First-principles data

crystal, system, functional, remark, result
a-InGaO (In:Ga = 2:1), "O atom (bonded to 2 In and 1 Ga; to 3 In and 1 Ga without the defect; 3.68 Å from the defect) at an O vacancy holding two H (charge +2; as one H on metal and a hydroxyl; the missing O was bonded to 2 In and 1 Ga; nearest metals Ga at 1.9 Å, In at 2.2 Å, In at 2.2 Å, In at 3.4 Å and In at 3.7 Å)", HSE06 on r²SCAN geometries, such values missed their lab check; a learned potential made the glass, quadrupole coupling C_Q of ¹⁷O 4.53 MHz
a-InGaO (In:Ga = 1:2), "O atom (bonded to 2 In and 1 Ga; 2.36 Å from the defect) at an O vacancy with one H 2.7 Å away (charge -1; as H on metal; the missing O was bonded to 1 In and 2 Ga; the metals nearest to the vacant site are Ga at 0.8 Å, In at 2.3 Å, Ga at 2.8 Å, Ga at 3.2 Å and Ga at 3.5 Å)", HSE06 on r²SCAN geometries, "such values missed their lab check; a learned potential made the glass; metals trap two of the electrons, and in HSE06 such forms are almost never as stable as charge +1", quadrupole coupling C_Q of ¹⁷O 3.97 MHz
amorphous oxide with a metal composition of In:Ga:Zn = 2:1:3, "O atom (bonded to 1 In, 2 Ga and 1 Zn; to 1 In and 2 Ga without the defect; 3.61 Å from the defect) at interstitial H (charge +1; as a hydroxyl; nearest metals Zn at 2.4 Å, Ga at 2.4 Å, In at 2.4 Å, Zn at 2.6 Å and In at 2.7 Å)", HSE06 on r²SCAN geometries, "such values missed their lab check; a learned potential made the glass; includes a lasting rearrangement of the glass; the sign means little, as η is near 1", quadrupole coupling C_Q of ¹⁷O -2.44 MHz
amorphous In-Zn oxide (In:Zn = 1:5), "O atom (bonded to 4 Zn; 2.49 Å from the defect) at an O vacancy holding one H (charge -1; as H on metal; the missing O was bonded to 4 Zn; nearest metals Zn at 1.9 Å, Zn at 1.9 Å, Zn at 2.0 Å, Zn at 2.5 Å and In at 3.0 Å)", DFT (r2SCAN), "such values missed their lab check; a learned potential made the glass; it may ionize in a larger cell; metals trap two of the electrons, and in HSE06 such forms are almost never as stable as charge +1", quadrupole coupling C_Q of ¹⁷O 1.67 MHz; field-gradient asymmetry η 0.16
amorphous Ga-Zn oxide (Ga:Zn = 2:1), "O atom (bonded to 3 Ga at 1.86 to 1.88 Å) (the highest in coupling of 3 such), defect-free, quenched sample 8", HSE06 on r²SCAN geometries, such values missed their lab check; a learned potential made the glass, quadrupole coupling C_Q of ¹⁷O 6.20 MHz
amorphous oxide with a metal composition of In:Ga:Zn = 1:4:1, "O atom (bonded to 2 Ga and 1 Zn; 2.89 Å from the defect) at an O vacancy holding one H (charge +1; as H on metal; the missing O was bonded to 1 In, 2 Ga and 1 Zn; nearest metals Ga at 1.8 Å, Zn at 2.1 Å, Ga at 2.3 Å, In at 2.4 Å and Ga at 3.5 Å)", HSE06 on r²SCAN geometries, such values missed their lab check; a learned potential made the glass, quadrupole coupling C_Q of ¹⁷O 5.60 MHz
a-InGaO (In:Ga = 3:1), "O atom (bonded to 3 In and 1 Ga; 3.12 Å from the defect) at interstitial H (charge +1; as a hydroxyl; nearest metals Ga at 2.2 Å, In at 2.6 Å, In at 3.0 Å, Ga at 3.1 Å and In at 3.2 Å)", LAK on r²SCAN geometries, such values missed their lab check; a learned potential made the glass, quadrupole coupling C_Q of ¹⁷O -1.81 MHz
amorphous In-Ga oxide (In:Ga = 1:1), "O atom (bonded to 4 In; 3.56 Å from the defect) at an O vacancy holding one H (charge -1; as H on metal; the missing O was bonded to 4 In; nearest metals In at 2.0 Å, In at 2.1 Å, In at 2.3 Å, In at 2.4 Å and In at 3.8 Å)", DFT (r2SCAN), "such values missed their lab check; a learned potential made the glass; it may ionize in a larger cell; metals trap two of the electrons, and in HSE06 such forms are almost never as stable as charge +1", quadrupole coupling C_Q of ¹⁷O 2.14 MHz; field-gradient asymmetry η 0.28